## tetragonal AlLa2O12Sc3Y2 [P-4, No. 81]
MACE-MPA-0+D3(BJ) (machine-learned potential) results
formation energy: -3.6 eV atom⁻¹

## trigonal CdHgS2 [P3m1, No. 156]
vdW-DF-cx results
remark: doubtful: it includes the strain energy of another functional's geometry
formation energy: -0.4 eV atom⁻¹

## L12 Pt3Ti [Pm-3m, No. 221]
optB88-vdW results
remark: doubtful: it includes the strain energy of another functional's geometry
formation energy: -0.9 eV atom⁻¹

## orthorhombic AsGa3Sb2 [Cmc21, No. 36]
DFT-PBEsol results
formation energy: -0.2 eV atom⁻¹

## cubic Cu4PdZr3 [Im-3m, No. 229]
PET-OMat-S (machine-learned potential) results
formation energy: -0.1 eV atom⁻¹

## CrHf2CN2 [P3m1]
PET-OMat-S (machine-learned potential) results
formation energy: -1.1 eV atom⁻¹

## monoclinic In2SSe [Cm, No. 8], nanosheet, layer count 1
PBE+D3(BJ) results
formation energy: -0.5 eV atom⁻¹

## Sc3BiO6 [R3]
DFT-PBEsol results
formation energy: -3.0 eV atom⁻¹

## orthorhombic Mo3ReTe8 [Pmm2, No. 25]
DFT-PBE results
remark: doubtful: it includes the strain energy of another functional's geometry
formation energy: -0.1 eV atom⁻¹

## orthorhombic NbSi6Ta2 [C222, No. 21]
BLYP results
remark: doubtful: it includes the strain energy of another functional's geometry
formation energy: -0.1 eV atom⁻¹

## tetragonal HfN2Ti [P4/mmm, No. 123]
rev-vdW-DF2 results
formation energy: -2.0 eV atom⁻¹

## hexagonal gallium(III) phosphide
PBE+D3(BJ) results
remark: doubtful: it includes the strain energy of another functional's geometry
formation energy: -0.4 eV atom⁻¹
expt.: GaP (sphalerite, F-43m): formation enthalpy -24.4 kcal/mol (298 K, dissociation pressure)

## WMoTe4 [Cm]
DFT (r2SCAN) results
remark: doubtful: it includes the strain energy of another functional's geometry
formation energy: -0.2 eV atom⁻¹

## PdInSn2 [P-3m1]
DFT-PBE results
remark: doubtful: it includes the strain energy of another functional's geometry
formation energy: -0.3 eV atom⁻¹

## Pb2SSe [P4/nmm]
PET-OMAD-S (machine-learned potential) results
formation energy: -0.5 eV atom⁻¹

## WMoS2Se2 [Pm]
PBE+D3(BJ) results
formation energy: -0.8 eV atom⁻¹

## orthorhombic cadmium orthostannate
DFT-PBEsol results
formation energy: -1.4 eV atom⁻¹

## orthorhombic BCoFe [Fmmm, No. 69]
DFT (LDA) results
remark: doubtful: it includes the strain energy of another functional's geometry
formation energy: -0.4 eV atom⁻¹

## WSTe [R3m]
r2SCAN+rVV10 results
remark: doubtful: it includes the strain energy of another functional's geometry
formation energy: -0.4 eV atom⁻¹

## trigonal Al3Ga3La2Pd3Pt [P3m1, No. 156]
DFT-PBE results
remark: doubtful: it includes the strain energy of another functional's geometry
formation energy: -0.8 eV atom⁻¹

## hexagonal GaInSe2 [P63mc, No. 186]
DFT (LDA) results
formation energy: -0.5 eV atom⁻¹

## orthorhombic CoGa12Ir3 [Amm2, No. 38]
DFT-PBEsol results
formation energy: -0.4 eV atom⁻¹

## zinc-blende gallium(III) arsenide
SCAN results
remark: doubtful: it includes the strain energy of another functional's geometry
formation energy: -0.4 eV atom⁻¹
expt.: formation enthalpy -71 kJ/mol (298 K)

## monoclinic lanthanum lutetium oxide (LaLuO3) [P21/m, No. 11]
DFT-PBE results
formation energy: -3.4 eV atom⁻¹

## monoclinic Ge5La4Li4Si [Cm, No. 8]
DFT-PBEsol results
formation energy: -0.7 eV atom⁻¹

## ε-Cu3Sn [Pmmn, No. 59]
DFT-PBEsol results
formation energy: 0.0 eV atom⁻¹
expt.: formation enthalpy -32.8 kJ/mol (orthorhombic Cu3Ti type)

## rhombohedral C2SiTa [R3m, No. 160]
DFT-PBEsol results
remark: doubtful: it includes the strain energy of another functional's geometry
formation energy: 0.1 eV atom⁻¹

## monoclinic Ge3Ir4NiPd3Si5 [Pm, No. 6]
PET-OMat-S (machine-learned potential) results
formation energy: -0.5 eV atom⁻¹

## trigonal caesium hexafluorotitanate (Cs2TiF6) [P-3m1, No. 164]
DFT-PBEsol results
formation energy: -3.3 eV atom⁻¹

## HfThSi2O8 [I-4m2]
r2SCAN+rVV10 results
formation energy: -3.5 eV atom⁻¹

## monoclinic SSe3Si2 [C2, No. 5]
SevenNet-l3i5+D3(BJ) (machine-learned potential) results
formation energy: -0.5 eV atom⁻¹

## alpha-Si3N4 [P31c]
DFT-PBEsol results
remark: doubtful: it includes the strain energy of another functional's geometry
formation energy: -1.3 eV atom⁻¹
expt.: formation enthalpy -850.9 kJ/mol (α)